First-principles data

PBE+D3(BJ) gives chalcopyrite magnesium silicon nitride (remark: doubtful: it includes the strain energy of another functional's geometry) an energy relative to the Pna21 structure of 27.30 meV/atom. r2SCAN gives YAlO$_3$ (yttrium monoaluminate) in Imma a theoretical band gap of 5.04 eV.